DFT results

RuAl (CsCl-type) Σ7(321)[-111] STGB with W substituted for Ru, segregant areal density 3.0 nm^-2 | r²SCAN (remark: the solute changed the boundary's structure) | minimum W-Ru internuclear distance 2.46 Å | minimum W-Al internuclear distance 2.71 Å | Bader charge on the tungsten solute -0.04 e | normal expansion relative to the clean grain boundary 0.24 Å